Calculated properties

CaTlSbBr2F4 in C2 / r²SCAN (remark: doubtful) / hole mass (harmonic mean over directions): 1.021 m_e
Cd₃HgS₂Se₂ in Pmm2 / HLE17 / hole mass (harmonic mean over directions): 0.365 m_e
Hf-Au-In compound HfAuIn in F4̄3m / rSCAN / hole mass (harmonic mean over directions): 0.518 m_e
Mg4VO5 in I4/m / r²SCAN (remark: not the ground state; doubtful) / hole mass (harmonic mean over directions): 2.735 m_e
Cs₂SnZn₂Te₄ (cesium tin zinc telluride) in C2/m / r2SCAN+SOC / hole mass (harmonic mean over directions): 0.816 m_e
Li₂LaRhO₄ (lithium lanthanum rhodium oxide) in P2/m / PBEsol / hole mass (harmonic mean over directions): 3.603 m_e / shear modulus (Hill average): 38.34 GPa / Young's modulus (Hill average): 100.8 GPa / Poisson's ratio (Hill average): 0.314 / longitudinal speed of sound in a polycrystal: 4.931 km/s
Rb₃AuI₂ (rubidium gold iodide) in Immm / WC / hole mass (harmonic mean over directions): 3.780 m_e
AsBa₂I in R3m / r²SCAN (remark: doubtful) / hole mass (harmonic mean over directions): 2.006 m_e
LiNbO₆Te in R3 / TASK / hole mass (harmonic mean over directions): 3.256 m_e
Au₂CsK₂P₂Rb in Pm / AK13 (remark: doubtful) / hole mass (harmonic mean over directions): 2.617 m_e
NaLi₃Sn₂O₆ (sodium lithium tin oxide) in P1 / MS0 / hole mass (harmonic mean over directions): 2.322 m_e
Br₆GeSbTl in P312 / PBEsol / hole mass (harmonic mean over directions): 0.478 m_e / shear modulus (Hill average): 5.00 GPa / Young's modulus (Hill average): 13.55 GPa / elastic constant C11: 28.16 GPa / elastic constant C12: 17.74 GPa
HfN₂OTi in I4mm / r²SCAN (remark: doubtful) / hole mass (harmonic mean over directions): 0.556 m_e
Cd₂HgZnTe₄ (cadmium mercury zinc telluride) in Pm / r²SCAN / hole mass (harmonic mean over directions): 0.143 m_e / highest zone-centre vibration of the computed cell: 160.9 cm⁻¹ / energy of mixing from Cd3ZnTe4 and Hg3ZnTe4 in the Amm2 structure: 1.172 meV/atom
InPS₃Se in P1 / N12 / hole mass (harmonic mean over directions): 0.882 m_e / shear modulus (Hill average): 11.45 GPa / Young's modulus (Hill average): 27.75 GPa / Poisson's ratio (Hill average): 0.212 / longitudinal speed of sound in a polycrystal: 3.017 km/s
La6BiAsO12 in R-3 / r2SCAN+D3(BJ)-ATM / hole mass (harmonic mean over directions): 4.673 m_e / highest zone-centre vibration of the computed cell: 502.5 cm⁻¹
CsAg₂RhF₆ (cesium silver rhodium fluoride) in R3̄ / TASK (remark: doubtful) / hole mass (harmonic mean over directions): 8.660 m_e
ZnBi₂SnO₆ (zinc bismuth tin oxide) in R3 / PBEsol / hole mass (harmonic mean over directions): 2.055 m_e / shear modulus (Hill average): 29.43 GPa / Young's modulus (Hill average): 80.45 GPa / elastic constant C11: 192.4 GPa / elastic constant C12: 124.1 GPa
CuAu-ordered GaAlN2 in P-4m2, at 16 GPa / LDA / hole mass (harmonic mean over directions): 0.582 m_e
Ca4Al3GaO10 in C2/m / r²SCAN (remark: doubtful) / hole mass (harmonic mean over directions): 1.315 m_e
NaAg₂TiF₇ (sodium silver titanium fluoride) in Cm / TASK (remark: doubtful) / hole mass (harmonic mean over directions): 6.480 m_e
CuGa2AsS2 in I-4m2 / r²SCAN / hole mass (harmonic mean over directions): 0.253 m_e
HgTa₂O₆ (mercury tantalum oxide) in Imm2 / GAM (remark: doubtful) / hole mass (harmonic mean over directions): 3.006 m_e
RbCdP (rubidium cadmium phosphide) in P4/nmm / r²SCAN / hole mass (harmonic mean over directions): 0.527 m_e
Bi₃In₄S₄Sb in P1 / r2SCAN+D3(BJ) (remark: doubtful) / hole mass (harmonic mean over directions): 0.252 m_e
YPdAs (yttrium palladium arsenide) in F4̄3m / TM / hole mass (harmonic mean over directions): 0.125 m_e
Li-Ti-Pd-Al compound LiTiPdAl in F4̄3m / AM05 / hole mass (harmonic mean over directions): 1.162 m_e
BaCu₂O₄ (barium copper oxide) in I4₁/a / PBEsol (remark: doubtful) / hole mass (harmonic mean over directions): 3.452 m_e
Ba4SiGeTe4Se4 in Pm / r2SCAN+rVV10 / hole mass (harmonic mean over directions): 0.365 m_e
NaBiSn₂O₆ (sodium bismuth tin oxide) in R3 / r²SCAN / hole mass (harmonic mean over directions): 1.756 m_e
BeCd₃SeTe₃ in Pmm2 / PBEsol+D3 / hole mass (harmonic mean over directions): 0.187 m_e
TlSnI₃ (thallium tin iodide) in R3̄ / MVS / hole mass (harmonic mean over directions): 0.467 m_e